Computed values

## ScGaO3 [#148]
PBE results
energy of formation: -2.62 eV per atom

## HfTiF8 [#15]
HSE06 results
calculated least direct gap: 6.28 eV

## InGaTe5 [I-4]
r2SCAN results
density: 5.66 g/cm³
energy above competing phases: 5 meV/atom
cohesive energy: 2.68 eV/atom

## LiAlS2 [#26]
r2SCAN results
energy of formation: -1.46 eV per atom